Computed values

AsGa, defect pair of Be on the Ga site and a missing As atom, q = -1, S = 1/2, approximate Cs symmetry by r2SCAN on HSE06 geometries (remark: this charge is never the stable one) -> total spin population on the As atoms 0.35 electrons, total spin population on the Be atoms 0.00 electrons, total spin population on the Ga atoms 0.65 electrons